Compound  Symmetry  Case  Theory  Result
orthorhombic ZrMoSi4C6  No. 25  neutral Zr vacancy (VZr), simulation box of 48 atoms  r2SCAN  average outward relaxation of the first-neighbor shell around the defect 0.050 angstrom; largest displacement of a host atom 0.578 angstrom
orthorhombic LaFeSi2  No. 63  -  PBEsol  formation enthalpy -0.72 eV/atom
VW  Cmmm  (100) surface, 13.8 Å film  PBEsol  WF 3.87 eV
triclinic KNaTaNbS6  No. 1  -  PBEsol  bulk modulus K 35 GPa